r2SCAN+rVV10 run on monoclinic (O2)RhF5 in C2/m finished: Bader volume averaged over Rh sites = 9.8 Å³, Bader volume averaged over O sites = 12.8 Å³, Bader volume averaged over F sites = 14.1 Å³
r2SCAN run on triclinic CrAs2F in P-1 finished: Bader volume averaged over Cr sites = 11.5 Å³, Bader volume averaged over As sites = 24.7 Å³, Bader volume averaged over F sites = 12.6 Å³
r2SCAN+rVV10 run on Cs2IrCl6 in Fm-3m finished: Bader volume averaged over Cs sites = 34.5 Å³, Bader volume averaged over Ir sites = 14.0 Å³, Bader volume averaged over Cl sites = 28.9 Å³
r2SCAN+rVV10 run on orthorhombic Y3As2 in Pnma finished: Bader volume averaged over Y sites = 18.8 Å³, Bader volume averaged over As sites = 34.0 Å³
r2SCAN run on CeGeOS2 in P21/m finished: Bader volume averaged over Ce sites = 16.2 Å³, Bader volume averaged over Ge sites = 17.7 Å³, Bader volume averaged over O sites = 11.1 Å³, Bader volume averaged over S sites = 23.4 Å³
r2SCAN+rVV10 run on TlNpI6 in C2/m finished: Bader volume averaged over Tl sites = 31.6 Å³, Bader volume averaged over Np sites = 20.5 Å³, Bader volume averaged over I sites = 50.2 Å³
r2SCAN run on monoclinic CoPd4Pt3 in C2/m finished: Bader volume averaged over Co sites = 10.7 Å³, Bader volume averaged over Pd sites = 14.5 Å³, Bader volume averaged over Pt sites = 16.5 Å³
r2SCAN run on monoclinic Ba8NiAu2 in C2/m finished: Bader volume averaged over Ba sites = 47.4 Å³, Bader volume averaged over Ni sites = 44.6 Å³, Bader volume averaged over Au sites = 53.4 Å³
r2SCAN+rVV10 run on K6OCl3 in R-3c finished: Bader volume averaged over K sites = 23.7 Å³, Bader volume averaged over O sites = 19.3 Å³, Bader volume averaged over Cl sites = 40.3 Å³
r2SCAN+rVV10 run on monoclinic Rb2UPuSe4 in P2/m finished: Bader volume averaged over Rb sites = 28.6 Å³, Bader volume averaged over U sites = 22.7 Å³, Bader volume averaged over Pu sites = 22.4 Å³, Bader volume averaged over Se sites = 38.1 Å³
r2SCAN+rVV10 run on RbUS2 in R-3m finished: Bader volume averaged over Rb sites = 27.5 Å³, Bader volume averaged over U sites = 21.7 Å³, Bader volume averaged over S sites = 31.9 Å³
r2SCAN run on monoclinic CsV4S8 in C2 finished: Bader volume averaged over Cs sites = 39.2 Å³, Bader volume averaged over V sites = 8.9 Å³, Bader volume averaged over S sites = 26.4 Å³